HfTi2SiO8 [Immm] by SevenNet-0+D3(BJ) (machine-learned potential) → VRH shear modulus G 99.43 GPa, VRH Young's modulus 259.2 GPa, Poisson's ratio νH in the Hill approximation 0.303, longitudinal sound speed in the polycrystalline material 7.807 km/s, vt (polycrystal) 4.147 km/s, Debye temperature derived from elastic moduli 634.1 K